Simulation summary

## hydroxylated wz-ZnO(0001) (5.6 μ-OH nm⁻²), surface O atom (bonded to Zn, and to Si of the adsorbate; 0.1 Å above the adsorbate-free surface's top heavy atom) beside the adsorbed product of the step O-H* + SiH(NMe2)3 → O-SiH(NMe2)2* + HNMe2, surface coverage 0.92 nm⁻²
r2SCAN ΔSCF on r2SCAN+rVV10 geometries results
remark: its lab check passed, but had no case like this; the slab has an unscreened polarization field; the product may have lower forms
final-state component of the O 1s CLS (referenced to the substrate line): 0.55 eV